clean TiN(100), reaction [C2H3O2]* + MoCp2H2 → H* + [C2H3O2]MoH(C5H5)2* (MoCp2H2 = bis(cyclopentadienyl)dihydridomolybdenum) at a full inhibitor layer of acetic acid (bound by AcOH → C2H3O2* + ½ H2; 5.6 per nm²), less one molecule per cell,, 1.78 nm² slab cell, gas phase at 10 Pa | transition-state theory on rev-vdW-DF2//r2SCAN+rVV10 (remark: not checked against measurements; a spectator ligand has slipped on or left its metal; from a constrained structure, not a true saddle; the constraint may raise the top; with estimated vibrations) | log10 of the reverse rate constant in s⁻¹ at 250 °C 3.6
bare ruthenium(0001), reaction [C4H10O3P]* + HfI4 → I* + [C4H10O3P]HfI3* at a full inhibitor layer of butylphosphonic acid (bound by BuPO3H2 → PC4H10O3* + ½ H2; 5.7 per nm²), less one molecule per cell,, 1.57 nm² slab cell, gas phase at 10 Pa | transition-state theory on optB88-vdW//r2SCAN+rVV10 (remark: not checked against measurements; a chelated product may be lower; from a constrained structure, not a true saddle; includes a rearrangement of the surface; the reference layer relaxed to a lower form; the top may be a constrained point on the way into the layer; with estimated vibrations) | log10 of the reverse rate constant in s⁻¹ at 250 °C -10.9
bare copper(111), reaction Hf(OiPr)4 → Hf(OiPr)3* + OiPr* (Hf(OiPr)4 = tetraisopropoxohafnium) at a full inhibitor layer of acetylacetone (enol) (bound by Hacac → C5H7O2* + ½ H2; 2.7 per nm²), 1.48 nm² slab cell, gas phase at 10 Pa | transition-state theory on rev-vdW-DF2//r2SCAN+rVV10 (remark: not checked against measurements; a product has no bond to the surface, and might desorb; an unconfirmed saddle; includes a rearrangement of the surface; the inhibitors move aside, over an unknown barrier; with estimated vibrations) | log10 of the reverse rate constant in s⁻¹ at 250 °C 0.5
bare amorphous HfO₂ substrate, reaction [C4H9S]* + MoO2Cl2 → Cl* + [C4H9S]MoO2Cl at a full inhibitor layer of butanethiol (bound by BuSH → C4H9S* + H*; 0.8 per nm²), 1.19 nm² slab cell, gas phase at 10 Pa | transition-state theory on optB88-vdW//r2SCAN+rVV10 (remark: not checked against measurements; an unconfirmed saddle; in the adsorbed product the ligand only bridges to the surface; one patch of a glass that a learned potential made; with estimated vibrations) | log10 of the reverse rate constant in s⁻¹ at 400 °C 7.8
bare molybdenum(110), reaction Mo(NMe2)4 → C8H23MoN4* + H* (by C-H scission; Mo(NMe2)4 = tetrakis(dimethylamido)molybdenum) at a full inhibitor layer of acetylacetone (enol) (bound by Hacac → C5H7O2* + ½ H2; 3.3 per nm²), 1.54 nm² slab cell, gas phase at 10 Pa | transition-state theory on r2SCAN+rVV10 (remark: not checked against measurements; a product has no bond to the surface, and might desorb; an unconfirmed saddle; with estimated vibrations) | log10 of the reverse rate constant in s⁻¹ at 250 °C -1.6
amorphous Al2O3 with 7.2 OH per nm², reaction O-H* + PCl3 → O-PCl2* + HCl, 1.11 nm² cell, gas at 10 Pa | transition-state theory on ωB97M-V//r2SCAN+rVV10 (remark: r2SCAN+rVV10 missed its lab check on sticking probabilities; a lower path may exist; one patch of a glass that a learned potential made; other bonds change too; the slab has a lower form) | log10 of the reverse rate constant in s⁻¹ at 250 °C -7.3 | log10 of the probability of reaction per gas-surface collision at 250 °C -7.4
bare W(110), reaction HfCp2Me2 → C12H15Hf* + H* (by C-H scission; HfCp2Me2 = bis(cyclopentadienyl)dimethylhafnium), 1.13 nm² cell, gas at 10 Pa | transition-state theory on rev-vdW-DF2//r2SCAN+rVV10 (remark: this method missed its lab check on sticking probabilities; a higher saddle may lie on the way; a lower path may exist; other bonds change too; with estimated vibrations) | log10 of the reverse rate constant in s⁻¹ at 250 °C -16.2
amorphous SiO₂ surface bearing 4.1 OH groups per nm², reaction MoF6 → MoF5* + F* at a full inhibitor layer of trimethoxy(propyl)silane (bound by Si(nPr)(OMe)3 + H* → SiC5H13O2* + CH4O; 2.8 per nm²), less one molecule per cell,, 1.45 nm² slab cell, gas phase at 10 Pa | transition-state theory on r2SCAN+rVV10 (remark: not checked against measurements; a product has no bond to the surface, and might desorb; an unconfirmed saddle; one patch of a glass that a learned potential made; the slab has a lower form; with estimated vibrations) | log10 of the reverse rate constant in s⁻¹ at 400 °C 1.9
hydroxylated monoclinic ZrO2(-111), with 4.5 bridging OH per nm², reaction MoCl5 → MoCl4* + Cl* at a full inhibitor layer of trimethoxy(propyl)silane (bound by Si(nPr)(OMe)3 + H* → SiC5H13O2* + CH4O; 2.3 per nm²), 1.33 nm² cell, gas at 10 Pa | transition-state theory on optB88-vdW//r2SCAN+rVV10 (remark: not checked against measurements; a higher saddle may lie on the way; a surface atom is drawn up, over an unknown barrier; from a constrained structure, not a true saddle; other bonds change too; with estimated vibrations) | log10 of the reverse rate constant in s⁻¹ at 400 °C -5.1